First-principles data

Q: What does transition-state theory on rev-vdW-DF2//r²SCAN+rVV10 (no better than guessing on published processes) give for the initial uptake of tetrakis(dimethylamido)hafnium after the inhibitor aniline (100 Pa; a layer with a one-molecule gap in each cell wherever it stays) on bare W(110) versus 4H-SiC(0001), with one H on each top Si atom (precursor at 10 Pa) (remark: this method missed its lab check on sticking probabilities; first steps on ideal surfaces, not a film's selectivity; this approach missed its lab check on selectivity; uptake on H-terminated SiC is rough; uptake on W(110) may be too high)?
A: The log10 of the uptake rate on W(110) over that on H-terminated SiC (150 °C) is 15.1, the log10 of the uptake rate on W(110) over that on H-terminated SiC (250 °C) is 14.0 and the log10 of the uptake rate on W(110) over that on H-terminated SiC (350 °C) is 13.2.